Simulation summary

compound	space group	system	method	remark	result
SnO2:Pb (P42/mnm, 2.08% of Sn sites, [Pb] = 5.7×10²⁰ cm⁻³)	-	periodic array of neutral dopants, at the undoped r2SCAN lattice, no spin-orbit coupling	r2SCAN	not checked against measurements	ΔE_VBM (doped minus undoped, host cores aligned) -0.006 eV; unfolded spectral weight of the valence band maximum 100 %; Pb character of the VBM 0.0 %; CBM energy of the doped crystal relative to the pristine CBM, after alignment at the host cores -0.067 eV; band-unfolding weight of the CBM state 98 %; proportion of the CBM wavefunction residing on Pb 4.2 %
hafnium silicate	I41/amd, No. 141	Ti(Hf), charge -1, spin 1/2, about D2d symmetry, nucleus: O with 1 Si at 1.62 Å and 2 Hf at 2.12 to 2.25 Å, 4.05 Å from the atom with the most spin, mean of 8 alike	DD-PBE0 on HSE06 geometries	-	a_iso(¹⁷O) -0.21 MHz; A_dip(¹⁷O) (A∥ = A_iso + 2A_dip) -0.19 MHz; local spin population from Voronoi analysis 0.000 electrons